Calculated properties

a-InGaZnO4 (cooling rate 3 K/ps), O atom (bonded to 1 In and 3 Ga; 3.02 Å from the defect) at an O vacancy (charge +2; the missing O was bonded to 3 In and 1 Zn; nearest metals In at 2.2 Å, In at 2.3 Å, In at 2.6 Å, Zn at 2.7 Å and Ga at 3.1 Å) / HSE06 on r2SCAN geometries (remark: such values missed their lab check; a learned potential made the glass) / ¹⁷O quadrupolar coupling constant C_Q: 2.90 MHz